Simulation summary

We ran r²SCAN+SOC on Hf₂ScN (P6₃/mmc) and found that its formation energy is -0.96 eV/atom.

When Ca2Pd2CoNiP4 (C222) is calculated with hybrid DFT (HSE06), the formation energy is -0.88 eV/atom.

We ran DFT (LDA) on VMn3Ge2C2 (P3m1) (remark: doubtful: it includes the strain energy of another functional's geometry) and found that its formation energy is -0.20 eV/atom.

We ran vdW-DF-C09 on potassium hexafluoroplumbate (P3̄m1) and found that its formation energy is -2.69 eV/atom.

We ran hybrid DFT (HSE06) on WSiO₄ (I4₁md) and found that its formation energy is -2.12 eV/atom.

When normal spinel magnesium aluminate is calculated with hybrid DFT (HSE06), the formation energy is -3.10 eV/atom. In experiments on it, the formation enthalpy is -549.5 kcal/mol (spinel, 298.15 K, activity-corrected Al-Mg melt equilibrium).

When H5NI2 (Imm2) is calculated with PBEsol+D3(BJ), the formation energy is -0.67 eV/atom.

When SnGe3 (R-3m) is calculated with SOGGA, the formation energy is 0.04 eV/atom.

When CsLiCdS₂ (I4̄m2) is calculated with LAK, the formation energy is -1.32 eV/atom.

When w-aluminum nitride is calculated with LAK (remark: doubtful: it includes the strain energy of another functional's geometry), the formation energy is -1.61 eV/atom. Experimentally, AlN (P63mc) has a formation enthalpy of -76.5 kcal/mol (298 K).

We ran DFT (LDA) on Ti₆HfSiC₄ (P6̄m2) and found that its formation energy is -0.81 eV/atom.

When LaPt4Ag (P-6m2) is calculated with AM05+SOC (remark: doubtful: it includes the strain energy of another functional's geometry), the formation energy is -0.57 eV/atom.

When ZrHf2S2Se4 (C2) is calculated with rev-vdW-DF2 (remark: doubtful: it includes the strain energy of another functional's geometry), the formation energy is -1.47 eV/atom.

When CaB₂HfO₆ (R3̄c) is calculated with DFT (LDA), the formation energy is -3.34 eV/atom.

We ran DFT (LDA) on In₂AlGaN₃As (Cm) (remark: doubtful: it includes the strain energy of another functional's geometry) and found that its formation energy is -0.36 eV/atom.

When ordered Zr₀.₅Ti₀.₅N (R3̄m) is calculated with r²SCAN+D3(BJ)-ATM, the formation energy is -1.95 eV/atom.

When WMo₂AlC₂ (P6₃/mmc) is calculated with LAK (remark: doubtful: it includes the strain energy of another functional's geometry), the formation energy is 0.03 eV/atom.

We ran DFT-PBEsol on CsTlCu₂Br₃Cl (P1) and found that its formation energy is -0.87 eV/atom.

We ran vdW-DF3-opt1 on Zr₄Rh₄Bi₃Sb (P4̄3m) and found that its formation energy is -0.79 eV/atom.

We ran r²SCAN+D4 on As₂OSeS (P1) (remark: doubtful: it includes the strain energy of another functional's geometry) and found that its formation energy is -0.51 eV/atom.

We ran r²SCAN-L on Ag₂CdSiSe₃Te (Cm) and found that its formation energy is -0.34 eV/atom.

We ran PET-OMat-S (machine-learned potential) on RbSrAs (P4/nmm) and found that its formation energy is -0.78 eV/atom.

We ran DFT (LDA) on TaGe (I4₁md) and found that its formation energy is -0.08 eV/atom.

When Zr₂CrFe₃ (R3̄m) is calculated with PET-OMat-S (machine-learned potential) (remark: not the ground state), the formation energy is -0.19 eV/atom.